According to DFT (r2SCAN), the (101) HfS2 surface (P2_1/m) (terminated by S over S and Hf) has a surface energy σ of 0.27 J m⁻². At the DFT (r2SCAN) level, the (101) surface of YRu4Sn6 (I-42m) (ending in half a plane of YSn over Sn) shows a surface energy σ of 1.54 J m⁻². According to DFT (r2SCAN), the (102) surface of BiMoO4 (Cmcm) (ending in O (out of BiMoO4) over BiMoO3 (out of BiMoO4) and BiMoO4) has a surface energy σ of 0.81 J m⁻². According to r2SCAN+rVV10, the (001) AgNH3Br surface (P2_1/m) (terminated by H over 2 H) has a surface energy σ of 0.17 J m⁻². According to r2SCAN+U, the (100) CoTm2BaO5 surface (Pnma) (terminated by 2 O over Tm) has a surface energy σ of 1.25 J m⁻². At the r2SCAN+rVV10 level, the (100) surface of Sr3BiN (Pm-3m) (ending in half a plane of Sr2N over SrBi) shows a surface energy σ of 0.98 J m⁻². According to DFT (r2SCAN), the (100) RhEuSi3 surface (I4mm) (terminated by RhEuSi3 over RhEuSi3) has a surface energy σ of 1.17 J m⁻². At the DFT (r2SCAN) level, the (310) CuNa2As surface (Cmcm) (terminated by As over Na) shows a surface energy σ of 0.63 J m⁻². At the DFT (r2SCAN) level, the (100) AlYSr2S5 surface (Cmc2_1) (terminated by AlYSr2S5 over AlYSr2S5) shows a surface energy σ of 1.01 J m⁻². At the DFT (r2SCAN) level, the (10-1) Cr5ZrP3 surface (P2_1/m) (terminated by Zr over 2 Cr) shows a surface energy σ of 1.73 J m⁻². At the DFT (r2SCAN) level, the (100) surface of NbCoRuZn (F-43m) (ending in half a plane of NbZn over CoRu) shows a surface energy σ of 2.89 J m⁻². According to DFT (r2SCAN), the (100) L21 AlHfNi2 surface (terminated by half a layer of Ni over HfAl) has a surface energy σ of 2.51 J m⁻². At the DFT (r2SCAN) level, the (10-1) surface of HP2-SiS2 (P21/c) (ending in Si over 4 S) shows a surface energy σ of 0.50 J m⁻². According to DFT (r2SCAN), the (101) Ru2SmGe2 surface (I4/mmm) (terminated by half a layer of Sm over Ru) has a surface energy σ of 2.07 J m⁻². At the r2SCAN+rVV10 level, the (210) simple cubic Po surface (terminated by half a layer of Po over Po) shows a surface energy σ of 0.41 J m⁻². At the DFT (r2SCAN) level, the (21-30) Mo3TlSe3 surface (P6_3/m) (terminated by Se over half a layer of Mo2Se4, Tl, 2 Mo, Se and 2 Mo) shows a surface energy σ of 0.17 J m⁻². According to DFT (r2SCAN), the (001) Sr2P4O12·6H2O surface (P-1) (terminated by H over O, H, H and O) has a surface energy σ of 0.31 J m⁻². According to r2SCAN+rVV10, the (11-1) surface of NaOH (P21/m) (ending in O over NaH) has a surface energy σ of 0.31 J m⁻². At the DFT (r2SCAN) level, the (001) Al2Ba3Ge2 surface (Immm) (terminated by Ba over Ge) shows a surface energy σ of 0.32 J m⁻². At the DFT (r2SCAN) level, the (0001) Hf4C3N surface (R-3m) (terminated by half a layer of N over Hf) shows a surface energy σ of 3.04 J m⁻². According to DFT (r2SCAN), the (010) surface of LiGaO2 (Pna21) (ending in LiGaO2 over LiGaO2) has a surface energy σ of 1.47 J m⁻². At the DFT (r2SCAN) level, the (001) Sr2BaO3 surface (Immm) (terminated by half a layer of BaO over Sr) shows a surface energy σ of 0.69 J m⁻². According to DFT (r2SCAN), the (10-10) Ir2MgBa3O9 surface (P6_3/mmc) (terminated by half a layer of Ba2Mg2 over O) has a surface energy σ of 0.98 J m⁻². According to DFT (r2SCAN), the (100) AuNi4Lu surface (F-43m) (terminated by half a layer of Au over 2 Ni) has a surface energy σ of 2.05 J m⁻².